{"formula": "tetragonal potassium hexabromostannate", "sg": "P4/mnc", "xc": "PET-MAD-S 1.6 (machine-learned potential)", "formation energy [eV/atom]": -1.49, "measured": "K2SnBr6 (phase not stated): formation enthalpy = -1218 kJ/mol (298 K)"}
{"formula": "ordered SrHf0.5Zr0.5O3", "sg": "P4/mcc", "xc": "PBEsol", "formation energy [eV/atom]": -3.39}
{"formula": "ordered Zn0.5Cd0.5O", "sg": "P4/mmm", "xc": "PBE", "formation energy [eV/atom]": -1.05}
{"formula": "CGePbSe", "sg": "R3m", "xc": "rev-vdW-DF2", "formation energy [eV/atom]": 0.36}